InGaZnO4 in the amorphous phase, O atom (bonded to 2 In, 1 Ga and 1 Zn; 3.06 Å from the defect) at interstitial H (charge -1; as a hydroxyl; nearest metals Ga at 2.4 Å, Ga at 2.6 Å, Zn at 2.9 Å, In at 2.9 Å and Zn at 3.0 Å); HSE06 on r²SCAN geometries (remark: such values missed their lab check; a learned potential made the glass; it may ionize in a larger cell; metals trap two of the electrons, and in HSE06 such forms are almost never as stable as charge +1; includes a lasting rearrangement of the glass); quadrupole coupling C_Q of ¹⁷O 5.18 MHz